Simulation summary

r²SCAN + spin-orbit coupling gives C8H6Br4 (#2) a valence-band spin splitting of 0.00 meV, a spin-splitting coefficient αVB of 0.00 eV Å, a conduction-electron spin splitting of 0.00 meV and a linear spin-splitting coefficient of the conduction band of 0.00 eV Å.
r²SCAN gives strontium digallide (SrGa2) (#191) a bare plasma frequency ωpl of 3.93 eV, an RMS Fermi velocity of 6.27 ×10⁵ m/s, a ρ0 × λ of 21.2 ×10⁻¹⁶ Ω m², a smallest intraband plasma frequency of 2.68 eV, a maximum plasma energy ħω_p of 4.42 eV and a figure of merit ρλ along the optimal transport axis of 17.1 ×10⁻¹⁶ Ω m².
r²SCAN predicts that NiCoMnSb (#216) has an average partial charge on manganese by Bader partitioning of 0.67 e, an average partial charge on cobalt by Bader partitioning of -0.19 e, an average partial charge on nickel by Bader partitioning of -0.34 e and an average partial charge on antimony by Bader partitioning of -0.13 e.
r²SCAN+rVV10 shifted to the HSE06 gap gives Cs3LaCl6 (C2/c) a refractive index in the long-wavelength limit of 1.65, an optical permittivity ε_opt of 2.71, a refractive index n (λ = 589 nm) of 1.67, a birefringence in the long-wavelength limit of 0.011, a birefringence at a wavelength of 589 nm of 0.012 and an Abbe's number of 47.
r²SCAN predicts that GaCo3Ge2 (#191) has a zz component of the Co electric-field-gradient tensor in its principal axis system of -4.22 ×10²¹ V/m², a Co quadrupolar asymmetry parameter ηQ of 0.57, a modulus of the cobalt nuclear quadrupole coupling e²Qq/h of 42.9 MHz, a highest nuclear quadrupole resonance frequency of cobalt of 8.89 MHz, a zz component of the Ga electric-field-gradient tensor in its principal axis system of 23.1 ×10²¹ V/m² and a Ga quadrupolar asymmetry parameter ηQ of 0.02.
r²SCAN gives ordered Zr3In0.5Ga0.5 (#200) a bare plasma frequency ωpl of 3.60 eV, an RMS Fermi velocity of 3.17 ×10⁵ m/s and a ρ0 × λ of 13.7 ×10⁻¹⁶ Ω m².
r²SCAN gives GaFe3V (#63) a V 3d partial density of states at the Fermi level per eV per V atom of 0.68, a Fe 3d partial density of states at the Fermi level per eV per Fe atom of 0.61, a Ga 4s partial density of states at the Fermi level per eV per Ga atom of 0.021 and a Ga 4p partial density of states at the Fermi level per eV per Ga atom of 0.21.
r²SCAN+rVV10 gives BiLa4AsSe2 (#10) a modulus of the arsenic nuclear quadrupole coupling e²Qq/h of 8.14 MHz and a highest nuclear quadrupole resonance frequency of arsenic of 4.07 MHz.
r²SCAN predicts that InNb3S6 (P63/mcm) has a mean atoms-in-molecules (AIM) basin volume for In of 17.5 Å³, a mean atoms-in-molecules (AIM) basin volume for Nb of 13.3 Å³ and a mean atoms-in-molecules (AIM) basin volume for S of 23.8 Å³.
r²SCAN gives schreibersite (NiFe2P) a magnetic polarization J of 1.26 T and a P(EF) of -48 %.
HSE predicts that RuCu2KBr8 (#2) has a calculated bandgap energy of 0.84 eV.
r²SCAN gives WMgEuSrO6 (#216) a per-atom electron population of the occupied O(2p) states of 5.1 and a centre of gravity of the occupied O 2p states with respect to the top of the valence band of -5.24 eV.
r²SCAN predicts that HfNiCuZn (F-43m) has an atomic volume of 14.0 Å3/atom.
r²SCAN predicts that Sc5BiSe4 (#71) has a reflectance (λ = 450 nm) of 27 %, a reflectance (λ = 550 nm) of 24 %, a reflectance (λ = 633 nm) of 27 % and a reflectance (λ = 650 nm) of 28 %.
r²SCAN gives Mn8Ta3Sc (#8) a density of states at the Fermi level with spin-orbit coupling of 0.68 per eV per atom and a cohesive energy with SOC of 4.43 eV atom⁻¹.
r²SCAN+U+rVV10 predicts that BeInVF6 (P1) has a formation enthalpy of -2.94 eV atom⁻¹.